Calculated properties

* Al-doped ferroelectric HfO2 (Pca21, 6.25% cation substitution, 1.56% of O sites vacant for charge compensation) with dopants filling adjacent (001) cation planes one after another, Hf30Al2O63 cell at its equilibrium lattice parameters: LDA mean static permittivity (at fixed strain) 21.1, static permittivity along the long axis a (at fixed strain) 18.9, static permittivity along b (at fixed strain) 23.0, static permittivity along the polar axis c (at fixed strain) 21.5